Computed values

At the r2SCAN level, intergranular diffusion of Ag along the Σ5 (310)[001] symmetrical tilt boundary in fcc Cu (remark: this method missed its lab check) shows an energy difference between substitutional Ag and the most stable state of Ag there of 0.00 eV, a relative energy of the substitutional Ag–vacancy pair on Cu sites, referenced to the most stable Ag state there of 0.56 eV and an energy difference between the Ag interstitial or interstitialcy and the most stable state of Ag there of 0.25 eV.
According to r2SCAN, Ag solute diffusion along the fcc-Au Σ7 (321)/[1̄11] symmetric tilt GB (remark: this method missed its lab check) has an energy difference between substitutional Ag and the most stable state of Ag there of 0.00 eV, a relative energy of the substitutional Ag–vacancy pair on Au sites, referenced to the most stable Ag state there of 0.31 eV and an energy difference between the Ag interstitial or interstitialcy and the most stable state of Ag there of 0.64 eV.